| compound | symmetry | functional | result |
|---|---|---|---|
| AgNpBr₆ | C2/m | r2SCAN+rVV10 | size of the spin moment per silver atom with spin-orbit interaction included 0.25 Bohr magnetons; size of the spin moment per neptunium atom with spin-orbit interaction included 2.68 Bohr magnetons; total spin mag. moment incl. SO coupling 1.90 μB per formula unit |
| C₆H₉GdO₉ | P2₁ | r2SCAN+rVV10 | me* (DOS) 21 m_e; 300 K effective density of conduction-band states NC 2.5e+21 cm^-3; CB1–CB2 separation within the CBM spin channel 0.00 eV; E_CBM(opposite spin) − E_CBM 0.51 eV; hole effective mass 3.8 m_e; m*_DOS,h 2.5 m_e |
| Y₃CrO₆ | R-3 | r2SCAN+U | elastic stiffness constant C11 279 GPa; elastic stiffness constant C12 106 GPa; elastic stiffness constant C13 125 GPa; elastic stiffness constant C33 192 GPa; elastic stiffness constant C44 64.9 GPa; elastic stiffness constant C14 -3.2 GPa |
| C₂₆H₂₂N₆S₈ | P-1 | r2SCAN+rVV10 | mean Bader atomic volume of carbon 9.5 Å³; mean Bader atomic volume of hydrogen 6.5 Å³; mean Bader atomic volume of nitrogen 18.3 Å³; mean Bader atomic volume of sulfur 25.8 Å³ |
| cesium hexachlorobismuthate(III) | C2/c | r2SCAN+rVV10 | average Cs Bader charge 0.87 e; average Bi Bader charge 1.75 e; average Cl Bader charge -0.73 e |
| Co2AuSe4 | Fd-3m | r²SCAN | mean atomic volume 18.9 A^3/atom |
| BaRh₂Ga₉ | P6/mmm | r²SCAN | unscreened Drude ħω_p 3.26 eV; unscreened plasma energy (minimum over polarisation directions) 3.01 eV; first (lowest) plasmon energy 13.70 eV; plasmonic FOM (−Re ε/Im ε) at 633 nm 0.20; αs (opaque sample) 40 %; luminous transmittance of a 10 nm thick film 14 % |
| CrNi₆Ag | P4/mmm | r²SCAN | ρλ product along the least favorable axis 20.4 ×10⁻¹⁶ Ω m²; current spin polarization -20 % |